Task: estimate the DD-PBE0 on HSE06 geometries result for Nb_Si in c-Si (charge 0, spin 1/2, about D2d symmetry, nucleus: Si with 4 Si at 2.35 to 2.36 Å, 4.5 Å from the atom with the most spin, mean of 4 alike) (remark: the isotropic part lacks core polarization).
Answer: ²⁹Si a_iso 0.97 MHz and silicon-29 dipolar hyperfine coupling constant (A∥ − A_iso)/2 0.17 MHz